CoB (space group Pnma), (001) surface, 3.9 Å film | DFT-PBE | WF: 5.2 eV
TiTaRu2(110) surface (space group P4/mmm, No. 123), 8.7 Å thin film | rVV10 | WF: 4.8 eV
Sb4S3Te3, Pb_Sb (site 2 of 2) in a sheet, site fraction 1/8 | PBE+D3 (remark: doubtful) | WF: 5.4 eV
WC-type VN(11-20) surface, 6.8 Å thin film | DFT-PBEsol | WF: 4.1 eV; vs expt.: VN (Fm-3m): work function 3.56 eV
WMoB4(11-20) surface (space group R3m, No. 160), 6.0 Å thin film | DFT-PBEsol | WF: 4.9 eV
layered LiCoO2(11-20) surface, 7.0 Å thin film | RPBE | WF: 4.0 eV; vs expt.: LiCoO2 (R-3m): work function 4.36 eV (p-type)
Co2NiSi6(100) surface (space group Immm, No. 71), 5.7 Å thin film | DFT-PBE | WF: 4.9 eV
fluorite-type CoSi2(111) surface, 12.3 Å thin film | AM05 | WF: 4.9 eV; vs expt.: CoSi2 (Fm-3m): work function 4.55 eV (polycrystal)
PtAu(11-20) surface (space group P-6m2, No. 187), 6.9 Å thin film | DFT-PBEsol | WF: 5.2 eV
CrTaC2(10-10) surface (space group R-3m, No. 166), 5.3 Å thin film | DFT-PBEsol | WF: 4.5 eV
NbSi2, (0001) film, about 13 Å thick, with Hf for the outermost Nb | vdW-DF2 | WF: 3.5 eV
CoNiB(010) surface (space group Ima2, No. 46), 7.4 Å thin film | DFT-PBEsol | WF: 4.4 eV